Calculated properties

## monoclinic GeSi3 (C2/m), -1.5% uniaxial deformation along [100]
PBE results
remark: doubtful: the k-points may have missed a band edge, or a crossing of bands
calculated bandgap energy: 0.5 eV

## cubic WO3 (Pm-3m), ε_biax = -0.5% in the (001) plane
PBEsol results
ρ: 7.075 g cm⁻³
⟨dNN⟩: 1.894 Å
shortest W nearest-neighbour distance: 1.891 Å
maximum distance from W to its first-shell neighbors: 1.902 Å
εzz (z normal to the (001) plane): 0.072 %
measured: unstrained WO3 (P21/c): density = 7.16 g/cm³ (crystalline, approximate)

## orthorhombic Mn2RuPtSb2 (Pmn2_1)
PBEsol results
ρ: 10.61 g cm⁻³
⟨dNN⟩: 2.598 Å
a-axis lattice constant: 3.862 Å
b: 6.689 Å
lattice constant c: 7.869 Å
mean Sb-site bond distance (CN = 9): 2.774 Å

## monoclinic ZrNbNO3 (P2_1)
MACE-MPA-0 (machine-learned potential) results
V/N: 12 Å³/atom